## CuCdGaS3 (Cm), (010) surface
DFT-r2SCAN results
ionization energy: 5.4 eV